Simulation summary

| compound | theory | remark | result | expt. |
|---|---|---|---|---|
| P63/mmc Ti3Al(20-21) on Fm-3m Li3Sb(110) | r2SCAN+rVV10 | - | shortest interatomic distance across the interface 2.66 Å; interface dipole potential step ΔV 0.657 eV | - |
| SrCu₂O₂(100) on MnTiO₃(01-12) | r2SCAN+rVV10 with HSE06 band edges | - | barrier height for holes going from SrCu₂O₂ to MnTiO₃ 0.125 eV; barrier height for electrons going from MnTiO₃ to SrCu₂O₂ -0.137 eV | - |
| InGaAs (In content 81.25%)/Al₀.₆₂₅Ga₀.₃₇₅As₀.₂₅Sb₀.₇₅ heterojunction, strained to InP (001) | HSE06 with spin–orbit coupling | - | barrier height for electrons going from In₀.₈₁₂₅Ga₀.₁₈₇₅As to Al₀.₆₂₅Ga₀.₃₇₅As₀.₂₅Sb₀.₇₅ 1.09 eV; barrier height for holes going from In₀.₈₁₂₅Ga₀.₁₈₇₅As to Al₀.₆₂₅Ga₀.₃₇₅As₀.₂₅Sb₀.₇₅ -0.309 eV; computed Eg(In₀.₈₁₂₅Ga₀.₁₈₇₅As) 0.421 eV; computed Eg(Al₀.₆₂₅Ga₀.₃₇₅As₀.₂₅Sb₀.₇₅) 1.20 eV | - |
| MgSb₂O₆(100) with a TiRu(100) overlayer | r2SCAN+rVV10 | - | shortest interatomic distance across the interface 1.80 Å; interface dipole potential step ΔV -2.03 eV | - |
| Au(100) deposited on BaSnO₃(100) | r2SCAN+rVV10 with HSE06 band edges | this method failed a lab check: a barrier's change between two metals on one substrate | n-type Schottky barrier height 0.631 eV; p-type Schottky barrier height 1.95 eV | - |
| ZnAs(100) with a TaAs(001) overlayer | r2SCAN+rVV10 | - | shortest interatomic distance across the interface 2.52 Å; interface dipole potential step ΔV -0.544 eV | - |
| Ir₄Si₅(001) with a BaNbO₃(100) overlayer | r2SCAN+rVV10 | - | work per unit area to separate the interface into two free surfaces 2.32 J m⁻²; shortest interatomic distance across the interface 1.69 Å; contact potential Vc -1.71 eV | - |
| FeSe₂(101) with a PtAs₂(100) overlayer | r2SCAN+rVV10 | - | work per unit area to separate the interface into two free surfaces 1.70 J m⁻²; shortest interatomic distance across the interface 2.38 Å; interface dipole potential step ΔV 0.496 eV | - |
| InAs/GaSb on In0.5625Ga0.4375As(001) | HSE06 with spin–orbit coupling | - | barrier height for electrons going from InAs to GaSb 1.02 eV; barrier height for holes going from InAs to GaSb -0.690 eV; computed Eg(InAs) 0.325 eV; computed Eg(GaSb) 0.655 eV | the interface of GaSb with InAs: conduction band offset 0.92 eV (in size), valence band offset 0.51 eV (GaSb's edge is the higher, 300 K, from measured broken-gap overlap plus InAs gap) |
| BaZrO₃(100) on PtS(001), fit 2 | r2SCAN+rVV10 with HSE06 band edges | - | barrier height for holes going from BaZrO₃ to PtS -0.416 eV; barrier height for electrons going from PtS to BaZrO₃ 2.70 eV | - |
| CuAl₂(101) with a cubic NbN(100) overlayer | r2SCAN+rVV10 | - | work per unit area to separate the interface into two free surfaces 1.70 J m⁻²; shortest interatomic distance across the interface 1.92 Å; contact potential Vc -1.46 eV | - |
| Fm-3m CaF2(110) on Pnnm CaBr2(110), fit 2 | r2SCAN+rVV10 with HSE06 band edges | - | barrier height for holes going from CaF₂ to CaBr₂ -2.94 eV; barrier height for electrons going from CaBr₂ to CaF₂ 0.666 eV | - |
| Pt3Ti on amorphous Al2O3 | DFT (r2SCAN) | a learned potential made the glass | metal work function after separation from the dielectric 4.55 eV; unrelaxed work of adhesion 1.81 J m⁻² | - |
| ZnSe(110) on SnO₂(100) | r2SCAN+rVV10 with HSE06 band edges | - | barrier height for holes going from ZnSe to SnO₂ 2.65 eV; barrier height for electrons going from SnO₂ to ZnSe 2.14 eV | - |
| NaCl(100) on BaZnOS(010) | r2SCAN+rVV10 with HSE06 band edges | - | barrier height for holes going from NaCl to BaZnOS -2.82 eV; barrier height for electrons going from BaZnOS to NaCl 0.492 eV | - |
| R-3c GaF3(01-12) on R-3m CdCN2(01-12) | r2SCAN+rVV10 with HSE06 band edges | - | barrier height for holes going from GaF₃ to CdCN₂ -4.90 eV; barrier height for electrons going from CdCN₂ to GaF₃ -0.735 eV | - |